Calculated properties

P impurity at the bcc Mo Σ9 (114)[11̄0] symmetric tilt GB, replacing Mo, 4.75 solute atoms per nm² by LAK + Landauer transport (remark: the same calculation in r2SCAN missed its lab check on pure metals' clean boundaries; may not be converged) => added area-specific resistance vs. the undoped boundary 0.373 fΩ m², RA product 1.33 fΩ m², mean electron reflection probability 61.2 %, Landauer G/A 0.4595 ×10¹⁵ S/m²
Co at the [0001]-tilt Σ7 (213̄0) symmetric grain boundary in hcp Ru, replacing Ru, 1.64 solute atoms per nm² by LDA + Landauer transport (remark: the same calculation in r2SCAN missed its lab check on pure metals' clean boundaries; what a magnetic solute adds depends strongly on the functional; the functionals differ on the solute's moment; may not be converged) => added area-specific resistance vs. the undoped boundary -0.007 fΩ m², RA product 0.566 fΩ m², mean electron reflection probability 45.4 %, Landauer G/A 0.8009 ×10¹⁵ S/m²